DFT results

| Compound | Symmetry | Case | Method | Atomic volume [Å³/atom] |
|---|---|---|---|---|
| orthorhombic As3CsHgZn3 | Pmm2, No. 25 | - | OFR2 | 23.9 |
| monoclinic Na2S3U | C2/m, No. 12 | - | PBEsol | 22.2 |
| orthorhombic S2TiZr | Pmma, No. 51 | - | vdW-DF3-opt2 | 16.1 |
| monoclinic HfN5Sc5 | C2/m, No. 12 | P = 3 GPa | MACE-MPA-0 (machine-learned potential) | 12.4 |
| tetragonal CdPb3Se4 | P4/mmm, No. 123 | P4mm ordering | GFN1-xTB (tight binding) | 25.8 |
| orthorhombic MgNiZn10 | Imm2, No. 44 | - | r2SCAN | 14.0 |
| monoclinic Co6FeHf2 | C2/m, No. 12 | (010) in-plane biaxial strain of +2% | PET-OMat-S (machine-learned potential) | 13.1 |
| Ca3Ga4Sn2 | C2/m | - | PET-OMat-S (machine-learned potential) | 25.1 |
| monoclinic HI3 | P21/m, No. 11 | - | r²SCAN+D3(BJ) | 37.6 |
| monoclinic GeRu2Si | P21, No. 4 | - | PBEsol | 13.5 |
| rhombohedral AgIrO6Pt2 | R3, No. 146 | - | PBEsol | 11.7 |
| tetragonal Al4CN2S | I-42m, No. 121 | - | PBEsol | 12.6 |